DFT results

| crystal | symmetry | case | method | remark | result |
|---|---|---|---|---|---|
| alpha-BeO | - | F–H defect pair (F_O–H_i), charge -2, Cs symmetry, local vibrational mode: the 3rd highest of 3 | r²SCAN | - | harmonic vibrational frequency 1656 cm-1; harmonic wavenumber for a supercell of 104 lattice sites with single-k-point sampling 1643 cm-1; harmonic frequency with the defect's H replaced by D 1204 cm-1 |
| zircon (ZrSiO4) | - | Y–vacancy defect pair (Y_Zr–v_O), charge 0, spin 1/2, about Cs symmetry, nucleus: Y with 7 O at 2.17 to 2.37 Å, part of the defect, 3.7 Å from the atom with the most spin | r2SCAN on HSE06 geometries | this charge is never the stable one | net spin within the atom's Voronoi cell 0.061 electrons |
| gas-phase dissociation ScPhCl2 → ScCl2 + Ph | - | - | PBE0-D3(BJ)//ωB97X-D3(BJ) | not checked against measurements | bond dissociation energy at 0 K 3.45 eV |
| N on O's site near the interface of Al2O3 on Al0.25Ga0.75N(0001) | - | 1.1 Å into the amorphous Al2O3 from interface 2, the N face, (000-1), of Al0.25Ga0.75N against Al2O3, at a site bonded to 3 Al | TASK | one site in one model; shallow levels aren't counted | energetically favoured charge state with E_F at the top of the Al0.25Ga0.75N valence band 1 e; thermodynamically stable charge state at E_F = E_CBM in Al0.25Ga0.75N -1 e |
| bare (0001) surface of β-Si3N4 in a reconstructed form | - | one impact of a neutral 50 eV Ar atom, incident at 55° from the normal, on a line that passes 0.82 Å from N 0.5 Å below the top and 1.53 Å from Si 1.9 Å below the top, slab at 0 K, depths below the host's highest atom, negative above it | r2SCAN molecular dynamics | one trajectory, not a mean | slab kinetic energy at 0.8 fs 0.00 eV; slab kinetic energy at 5 fs 0.00 eV; slab kinetic energy at 9.2 fs 0.00 eV; slab kinetic energy at 13.4 fs 0.00 eV; slab kinetic energy at 17.6 fs 0.00 eV; slab kinetic energy at 21.7 fs 0.00 eV |
| one Zn adatom at the triangular-microfaceted B step of the Ag(111) surface | - | - | transition-state theory on RPBE with r2SCAN+rVV10's prefactor | the same calculation in r2SCAN+rVV10 missed its lab check on barriers; only a scale, as the barrier is under 3 kT | jump rate per path parallel to the step at its foot, 400 °C 1.1e+11 s⁻¹ |
| elementary step *CH3Cl → *CH3 + *Cl on tetragonal-phase MoSi2(110) with mixed Mo/Si termination | - | - | optB88-vdW//rev-vdW-DF2 | the same calculation in rev-vdW-DF2 missed its lab check | forward activation barrier from the adsorbed reactant 0.70 eV; apparent activation energy relative to the gas-phase reactant -0.06 eV |
| second transition state in the aqueous cleavage of the Ge-O bond of Ge(OH)3-OSiH3 (a cluster model of SiGe's oxide) by H3PO4 | - | 1 further explicit water, etchant at 1 mol/L, associative path; at this point: H transfer | B3LYP-D4/C-PCM | - | germanium–oxygen separation along the bond to the leaving group 1.961 Å; imaginary frequency magnitude 489 cm-1 |
| amorphous LaAlO3 | - | reaction La-O + CH3OH → La-OCH3 + H-O of one molecule with one La-O bond, at one 2.33 Å bond picked as typical, with the attacked La bonded to 7 O, and the leaving O to 1 Al and 2 La at angles of 98° and 131° to the bond | PBE0-D3(BJ) on r2SCAN+rVV10 geometries | not checked against measurements; a learned potential made the glass; other bonds change too; the search is unsure in glasses with a metal; includes a lasting rearrangement of the glass | energy of the unreacted molecule adjacent to the bond vs. the isolated molecule and guest-free glass 0.77 eV |
| amorphous Ga-Zn oxide (Ga:Zn = 5:1) | - | O atom (bonded to 1 Ga and 2 Zn; 3.28 Å from the defect) at an O vacancy holding one H (charge +1; as H on metal; the missing O was bonded to 3 Ga and 1 Zn; nearest metals Ga at 1.7 Å, Ga at 2.1 Å, Ga at 2.3 Å, Zn at 2.8 Å and Ga at 3.5 Å) | r²SCAN | not checked against measurements; a learned potential made the glass; without the cell's charged background, about 0.2 eV higher per unit of positive charge; with the core hole its sign may differ | initial-state O 1s core-level shift (CLS) from the mean O binding energy in the defect-free film 0.10 eV; initial-state contribution to the O 1s binding energy shift, referenced to the same atom with no defect present 0.49 eV |
| In at the (11-21)[1-100] symmetric tilt grain boundary of hcp Ru | - | one solute atom per 0.84 nm² | RPBE | only its sign in r2SCAN was checked against measurements | Rice-Wang embrittlement energy per solute atom, signed negative for embrittlers and positive for cohesion enhancers, solute not redistributed after cleavage -1.83 eV |
| CCCHCCC* → CCHCC* + C2* on the Al/Ir-terminated IrAl(110) surface with 15.6 preadsorbed Al atoms/nm² | - | 1.02 nm² cell | optB88-vdW//rev-vdW-DF2 | the same calculation in rev-vdW-DF2 missed its lab check on clean surfaces' barriers; the barrier may be too high, as the path starts above the reactants' lowest state | ΔE_a,app (covered − clean), with gas-phase reference states 0.31 eV |
| reaction [Sn(C5H7O2)(H2O)2]⁺(aq) ⇌ [Sn(C5H7O2)(OH)(H2O)](aq) + H⁺(aq) | - | ligand, in any protonation state: acetylacetonate | ωB97M-V/SMD//B3LYP-D4 with no outer waters and a literature proton hydration energy | this method missed its lab check; the method's mean absolute error on like measurements is 4.1 log units | acid dissociation exponent at 25 °C 3.6; standard Gibbs free energy of reaction at 25 °C 20.4 kJ mol⁻¹ |
| α-Al2O3 | - | Rh replacing Al, charge +2, spin 1, about C1 symmetry, nucleus: O with 3 Al at 1.89 to 2.06 Å and 1 Rh at 1.90 Å, 1.9 Å from the atom with the most spin | PBEsol on HSE06 geometries | - | isotropic hyperfine interaction with the oxygen-17 nucleus -4.17 MHz; electron–nuclear dipolar coupling constant T for ¹⁷O (A∥ = A_iso + 2T) -13.4 MHz; eQV_zz/h at the ¹⁷O nucleus -4.27 MHz; net spin within the atom's Voronoi cell 0.164 electrons |
| Pr-doped monoclinic HfO2 (P21/c) with Pr on 12.5% of cation sites and charge-compensating vacancies on 3.12% of O sites | - | stress-free, one quasi-random Hf28Pr4O62 cell | r²SCAN | not checked against measurements; the polar phase is strongly distorted | relative energy (polar Pca2_1 phase = 0) -25.1 meV per formula unit |
| RuSi | Pm-3m | vacancy-assisted Os migration, starting from Os on Si's site and a vacancy of Si, whose lowest pair has Os moved to Ru's site | RPBE on r2SCAN geometries | not checked against measurements; may not be converged with the cell's size; the host rearranges differently round the pair and the lone vacancy | solute–vacancy binding enthalpy at 0 K (positive when the pair is bound) 0.59 eV |
| clean (010)-oriented NiSi surface (Pnma convention, b shorter than a and c) | - | C atom (bonded to H and 2 C, and to Ni of the surface; one of 2 alike) of intact adsorbed pyridine, coverage 0.89 per nm² | RPBE ΔSCF on r2SCAN+rVV10 geometries | not checked against measurements; the thin slab distorts; the surface is metastable, as it has a lower form | core-level C 1s binding-energy shift (relative to C bonded to H and 2 C in gaseous pyridine, a mean over 2 such atoms, after adding the adsorbate-free surface's work function) -1.71 eV |
| diffusion of In along the coincidence interface between Ir(111) and Ti-terminated TiN(111) | - | matched at 16:13 surface cells, rotated by 13.9°, TiN strained by 0.8% and 0.8% | r²SCAN | this method missed its lab check; an idealized interface; metastable, as the host can rebuild around the defect | energy of the In–vacancy complex on Ir sites above the most stable In configuration there 1.01 eV |
| Zn2SnO4 (P4122) with 25% of the Sn sites occupied by Si (3.1×10²¹ cm⁻³) | - | periodic array of neutral dopants, at the undoped r2SCAN lattice, no spin-orbit coupling | r²SCAN | not checked against measurements | no. of free carriers per dopant (host conduction or valence band) 0.00 |
| acetylacetone (enol) adsorbed on bare anatase TiO2(001) | - | coverage 0.78 per nm², intact | r2SCAN+rVV10 | the real surface's reconstruction is left out; the surface is metastable, as it has a lower form; at best metastable, as a reacted form is lower in r2SCAN+rVV10; a bond of the surface opens | adsorbate net charge from Bader analysis 0.06 e; vacuum level shift ΔE_vac due to adsorption -0.37 eV |
| 2H-MoSe2 | P6_3/mmc | Ag replacing Mo | DD-RSH-CAM | a charge may not be stable | lowest stable defect charge state -2 e |
| clean monoclinic ZrO2(001) slab | - | surface O atom (bonded to H and 2 Zr; 0.1 Å below the adsorbate-free surface's top heavy atom) beside reacted MeOH (split into CH3O (on Zr) and H (on O)), coverage 0.93 per nm² | PBEsol ΔSCF on r2SCAN+rVV10 geometries | its lab check passed, but had no case like this; the surface is metastable, as it has a lower form; other products may be lower | O 1s BE (vs. E_vac of the adsorbate-free surface, one-point calibration to experiment) 536.99 eV; ΔBE(O 1s) vs. the substrate peak 1.18 eV |
| hexagonal 4H-SiC(11-20), initially bare, with Cl adsorbed at 14.9 per nm² | - | 1.07 nm² cell | r2SCAN+rVV10 | a rebuilt layer, which a real surface needn't reach; from a provisional projection | average ICOHP of the Cl-Si bonds for added Cl coordinated to 1 Si -7.75 eV; mean Cl-Si bond order (ICOBI) for added Cl bonded to 1 Si 0.90 |
| ZnSe (F-43m) with Cu on 6.25% of the Zn sites (1.4×10²¹ cm⁻³) | - | periodic array of neutral dopants, at the undoped r2SCAN lattice, no spin-orbit coupling | r²SCAN | not checked against measurements | E_V(doped) − E_V(undoped) with the host cores aligned 0.295 eV; valence-band-edge spectral weight after doping 77 %; fraction of the valence band edge state on copper 26 %; ΔE_C on doping (host-core aligned) 0.084 eV; spectral weight retained by the conduction band edge 99 %; Cu character of the CBM 1.9 % |